Calculated properties

Calculations on CrCo in Pmma, No. 51 with DFT-PBEsol yield a lattice constant a of 3.971 Å, a lattice constant b of 2.457 Å, a lattice constant c of 4.307 Å, a density of 8.767 g/cm³, a mean distance to the nearest neighbour of 2.429 Å and a mean distance from Cr to its 12 nearest neighbours of 2.459 Å.
Calculations on W2TiMoTe8 in P-6m2, No. 187 with r2SCAN+rVV10 yield a lattice constant a of 3.585 Å and a lattice constant c of 28.24 Å.
With DFT-r2SCAN, we obtain for Ga3AlAs4 in P3m1, No. 156 a lattice constant a of 3.997 Å and a lattice constant c of 26.34 Å.
Calculations on Bi_As (site 6 of 7) in Ga5Al3PAs7 in P1, No. 1 (1-in-14 replacement) with DFT-r2SCAN yield a lattice constant a of 4.024 Å, a lattice constant b of 8.979 Å, a lattice constant c of 10.64 Å, a mean distance from the doped site to its 4 nearest neighbours of 2.644 Å and a change in volume per atom of 2.201 %.
With DFT-r2SCAN, we obtain for Zn_Al (site 1 of 2) in In2Ga2Al3Sb7 in Imm2, No. 44 (1-in-6 replacement) a lattice constant a of 4.417 Å, a lattice constant b of 31.11 Å, a lattice constant c of 6.243 Å, a mean distance from the doped site to its 4 nearest neighbours of 2.638 Å and a change in volume per atom of -0.469 %.
With DFT-r2SCAN, we obtain for Ta3Cu in Pm-3n, No. 223 a lattice constant a of 5.098 Å.
Calculations on Ti_Sn in scrutinyite-type tin(IV) oxide (1-in-8 replacement) with DFT-r2SCAN yield a lattice constant a of 4.712 Å, a lattice constant b of 5.719 Å, a lattice constant c of 5.192 Å, a mean distance from the doped site to its 6 nearest neighbours of 1.990 Å and a change in volume per atom of -1.718 %.
Calculations on AuCu2GeTe4 in I-42m with DFT-r2SCAN yield a lattice constant a of 6.060 Å and a lattice constant c of 11.95 Å.
Calculations on Li2BaCaBi2 in C2/m, No. 12 with DFT-HSE06 yield a lattice constant a of 8.527 Å, a lattice constant b of 4.927 Å, a lattice constant c of 8.374 Å, a density of 5.751 g/cm³, a mean distance to the nearest neighbour of 3.060 Å and a mean distance from Ca to its 12 nearest neighbours of 3.288 Å.
With DFT-r2SCAN, we obtain for K2Mn3S4 in P2/c, No. 13 (remark: not the ground state) a lattice constant a of 7.290 Å, a lattice constant b of 6.005 Å and a lattice constant c of 11.03 Å.
Calculations on Au_Si in CdI2-type silicon(IV) sulfide (1-in-9 replacement) with r2SCAN+D3(BJ) yield a lattice constant a of 3.302 Å, a lattice constant c of 5.787 Å, a mean distance from the doped site to its 6 nearest neighbours of 2.434 Å and a change in volume per atom of 1.050 %.
With r2SCAN+D3(BJ), we obtain for In4TeSe2S in Pm, No. 6 a lattice constant a of 7.020 Å, a lattice constant b of 4.065 Å and a lattice constant c of 17.10 Å.
With DFT-r2SCAN, we obtain for CrRh3 in Pm-3m a lattice constant a of 3.785 Å.
With DFT-r2SCAN, we obtain for Sn_In in AgInGeS4 in I-4, No. 82 (1-in-5 replacement) a lattice constant a of 5.932 Å, a lattice constant c of 9.991 Å, a mean distance from the doped site to its 4 nearest neighbours of 2.606 Å and a change in volume per atom of 1.132 %.
With DFT-r2SCAN, we obtain for cesium tetrafluoroantimonate in C2, No. 5 a lattice constant a of 8.091 Å, a lattice constant b of 4.978 Å and a lattice constant c of 6.868 Å.
Calculations on Al_Sn in HfSnTe4 in P3m1, No. 156 (1-in-4 replacement) with r2SCAN+D3(BJ) yield a lattice constant a of 3.991 Å, a lattice constant c of 13.74 Å, a mean distance from the doped site to its 6 nearest neighbours of 2.796 Å and a change in volume per atom of -1.875 %.
Calculations on Au_Al in titanium aluminium carbide 312 MAX phase (1-in-8 replacement) with DFT-r2SCAN yield a lattice constant a of 3.067 Å, a lattice constant c of 18.68 Å, a mean distance from the doped site to its 12 nearest neighbours of 2.988 Å and a change in volume per atom of 0.098 %.
Calculations on Sb substituting for P (site 1 of 4) in In6GaP4As3 in P1 (1 in 8) with DFT-r2SCAN yield a lattice constant a of 4.216 Å, a lattice constant b of 5.976 Å, a lattice constant c of 15.25 Å, a mean distance from the doped site to its 4 nearest neighbours of 2.733 Å and a change in volume per atom of 2.375 %.
With DFT-r2SCAN, we obtain for Cr2AgS4 in I41/amd a lattice constant a of 7.172 Å and a lattice constant c of 10.14 Å.
Calculations on Sn substituting for Au in Au in Im-3m (1 in 54) with DFT-r2SCAN yield a lattice constant a of 3.282 Å, a mean distance from the doped site to its 8 nearest neighbours of 2.875 Å and a change in volume per atom of 0.498 %.
Calculations on Au_Zn (site 1 of 3) in 6H-zinc monosulfide in P63mc, No. 186 (1-in-24 replacement) with DFT-r2SCAN yield a lattice constant a of 3.810 Å, a lattice constant c of 18.79 Å, a mean distance from the doped site to its 4 nearest neighbours of 2.452 Å and a change in volume per atom of 0.558 %.
Calculations on Ca2Cu2CoO2S2 in I4/mmm, No. 139 with DFT-PBEsol yield a lattice constant a of 3.742 Å, a lattice constant c of 17.64 Å, a density of 4.870 g/cm³, a mean distance to the nearest neighbour of 2.224 Å and a mean distance from Cu to its 8 nearest neighbours of 2.511 Å.
With DFT-r2SCAN, we obtain for Mg_Co in TiCoSi in P-62m, No. 189 (1-in-9 replacement) a lattice constant a of 6.018 Å, a lattice constant c of 3.705 Å, a mean distance from the doped site to its 12 nearest neighbours of 2.714 Å and a change in volume per atom of 2.736 %.
Calculations on YRuIn3 in Pm-3m, No. 221 with DFT-r2SCAN yield a lattice constant a of 6.833 Å.
With DFT-HSE06, we obtain for Se_O in calcium scandium oxide in I41/amd, No. 141 (1-in-16 replacement) a lattice constant a of 6.490 Å, a lattice constant c of 9.191 Å, a mean distance from the doped site to its 4 nearest neighbours of 2.638 Å and a change in volume per atom of 3.301 %.
Calculations on Rb2NaP in P63/mmc, No. 194 with DFT-r2SCAN yield a lattice constant a of 5.301 Å, a lattice constant c of 11.14 Å, a density of 2.755 g/cm³, a mean distance to the nearest neighbour of 3.307 Å and a shortest distance between two atoms of 3.061 Å.
With DFT-r2SCAN, we obtain for As_In in L12 Pt3In (As doping level: 12.5%) a lattice constant a of 4.007 Å, a mean distance from the doped site to its 12 nearest neighbours of 2.817 Å and a change in volume per atom of -0.546 %.
Calculations on LiBiO3 in R3c with DFT-r2SCAN yield a lattice constant a of 5.310 Å and a lattice constant c of 14.24 Å.
Calculations on BaZn2GaP in I4mm, No. 107 with DFT-r2SCAN yield a lattice constant a of 4.529 Å and a lattice constant c of 10.20 Å.
With DFT-r2SCAN, we obtain for Pd substituting for Pt in Ca2PtAu in Amm2 (1 in 6) a lattice constant a of 4.471 Å, a lattice constant b of 3.971 Å, a lattice constant c of 10.79 Å, a mean distance from the doped site to its 9 nearest neighbours of 3.028 Å and a change in volume per atom of 0.261 %.
Calculations on Li3NbO4 in Pmn21 with DFT-HSE06 yield a lattice constant a of 6.494 Å, a lattice constant b of 5.597 Å, a lattice constant c of 4.942 Å, a density of 3.286 g/cm³, a mean distance to the nearest neighbour of 1.887 Å and a shortest distance between two atoms of 1.843 Å.
Calculations on S_Cl in double perovskite caesium sodium bismuth chloride (1-in-18 replacement) with DFT-r2SCAN yield a lattice constant a of 10.89 Å, a mean distance from the doped site to its 2 nearest neighbours of 2.757 Å and a change in volume per atom of 0.449 %.